Computed values

Formula, Space group, Functional, Froehlich coupling parameter of the electron polaron, Polaron binding energy E_pol (electron) [meV], Electron-polaron mass m_pol [m_e], Hole Fröhlich parameter α_h, Stabilisation energy of the hole polaron [meV], Polaron effective mass m_p* (holes) [m_e]
Ba3MgTa2O9, P-3m1, r²SCAN, 2.58, 185, 1.4, 3.89, 285, 5.0